DFT results

At the r2SCAN level, BaCuBS3 (C2/m) shows a K/G of 2.71, a P-wave velocity VP of 3.60 km s⁻¹, a transverse sound velocity of 1.79 km s⁻¹, an average sound velocity of 2.01 km s⁻¹, a Debye temperature of 213 K and a minimum lattice thermal conductivity of 0.51 W/m·K.
According to r2SCAN, monoclinic Ca2AlRhO6 (calcium aluminum rhodium oxide) (#14) has a K/G of 2.03, a P-wave velocity VP of 8.08 km s⁻¹, a transverse sound velocity of 4.40 km s⁻¹, an average sound velocity of 4.91 km s⁻¹, a Debye temperature of 664 K and a minimum lattice thermal conductivity of 1.9 W/m·K.